HSE06 gives diffusion of the Ge_{C}-Va_{C} complex in diamond (C) (path: the lowest for long-range travel, charge -2) a diffusion energy barrier of 8.63 eV.

RPBE predicts that diffusion of the Mo_{Rh}-Va_{Rh} complex in Rh in Fm3̄m (path: the lowest for long-range travel) has a diffusion energy barrier of 1.91 eV.

PBEsol predicts that the Al adatom on Al/Ni-terminated D513 Ni2Al3(01-11) (bulk-truncated surface, most stable termination) (remark: the same calculation in r2SCAN missed its lab check on pure metals' adatoms; this ideal face wouldn't be stable in equilibrium) has a hopping barrier along [100] of 0.40 eV, an Ea of diffusion ∥ [100], formation energy included, stoichiometric crystal at 300 °C of 0.69 eV, an Em (⊥ [100]) of 0.63 eV and an effective diffusion barrier across [100], formation energy plus migration barrier, stoichiometric crystal at 300 °C of 0.91 eV.

PBEsol on r2SCAN geometries predicts that W diffusing by the vacancy mechanism in TiSi₂ in Fddd (on the Ti sublattice, in a pair with one Ti vacancy, cell setting with a < b < c) (remark: not checked against measurements; activation energies built on it missed their lab check) has a migration barrier in all three dimensions of 5.53 eV and a maximum saddle-point energy of the dopant-moving jumps, with the lowest dopant–vacancy pair as zero of 5.53 eV.